Computed values

formula; symmetry; theory; result
Cs2AgRuCl6; Fm-3m; r2SCAN+rVV10; cell volume per atom 26 Å³ per atom
rhombohedral Y2Bi2Te3; R-3m, no. 166; r2SCAN+rVV10; computed band gap 0.0 eV
CoFe2S6; P-1; r2SCAN+rVV10; net spin moment 0.1 μB per atom
monoclinic Ag3Au2In5Se10; C2, no. 5; r2SCAN+rVV10; net spin moment 0.0 μB per atom